Computed values

Hf replacing In in B1 InP (12.5% Hf-doped) was studied in LDA, where its electronic DOS in a window of about ±0.4 eV centered on the Fermi energy equals 0.375 states/eV per atom.